Calculated properties

CuAl2Se4 (space group P-42m), neutral Se vacancy, 28-atom cell, from the pure elements; r2SCAN; formation energy 1.76 eV
NaBe4As3 (space group R-3m), neutral vacant Be site (4-fold site), 32-atom cell, from the pure elements; r2SCAN (remark: doubtful); formation energy 0.37 eV
Hf2PdNi3Al2 (space group P-4m2), neutral Al-on-Hf antisite, 32-atom cell, from the pure elements; r2SCAN; formation energy 0.41 eV
Sn5GeSe6 (space group C2/m), neutral vacant Se site (site 1 of 2), 36-atom cell, from the pure elements; r2SCAN (remark: doubtful: the cell's symmetry or starting geometry may have kept it from a lower structure); formation energy 1.91 eV
Hf3Zr3TaN8 (space group R-3m), neutral vacant Zr site, 30-atom cell, from the pure elements; vdW-DF3-opt1 (remark: doubtful: it includes the strain energy of another functional's geometry); formation energy 3.73 eV
Y4N2S2Se (space group C2/m), neutral vacant N site, 27-atom cell, from the pure elements; r2SCAN; formation energy 3.80 eV
Pd2AuSn (space group P4/mmm), neutral Au-on-Pd antisite, 32-atom cell, from the pure elements; PBEsol; formation energy 0.85 eV
LaRhAl11 (space group P-1), neutral Rh interstitial, 26-atom cell, from the pure elements; PBEsol; formation energy -0.56 eV
ordered LiIn0.5Al0.5Se2 (space group I-42m), neutral In-on-Al antisite, 40-atom cell, from the pure elements; HSE06 (remark: doubtful: it includes the strain energy of another functional's geometry); formation energy 0.93 eV
Y4Ga3Al (space group Pmm2), neutral Y-on-Ga antisite (site 3 of 3), 32-atom cell, from the pure elements; r2SCAN+SOC (remark: doubtful: it includes the strain energy of another functional's geometry); formation energy 2.92 eV
Nb14RuPt (space group Cmmm), neutral Nb vacancy (site 4 of 6), 32-atom cell, from the pure elements; PET-MAD-S 1.6 (machine-learned potential); formation energy 2.21 eV
YScZn6 (space group P4/mmm), neutral vacant Zn site (next to 2 Sc, 4 Y and 8 Zn), 32-atom cell, from the pure elements; SevenNet-0 (machine-learned potential); formation energy 1.28 eV
ordered Mg0.375Cd0.25Zn0.375S (space group Pm), neutral vacant Mg site (site 1 of 3), 32-atom cell, from the pure elements; MACE-MPA-0 (machine-learned potential); formation energy 5.00 eV
Y4CNS2 (space group P-3m1), neutral vacant C site, 32-atom cell, from the pure elements; PBEsol; formation energy 1.45 eV
Sr2Fe3O3S2 (space group Pbam), neutral vacant O site (3-fold site), 40-atom cell, from the pure elements; r2SCAN (remark: doubtful: it includes the strain energy of another functional's geometry); formation energy 4.05 eV
MgWPd6 (space group P4/mmm), neutral Mg-on-W antisite, 32-atom cell, from the pure elements; HSE06 (remark: doubtful: it includes the strain energy of another functional's geometry); formation energy -2.54 eV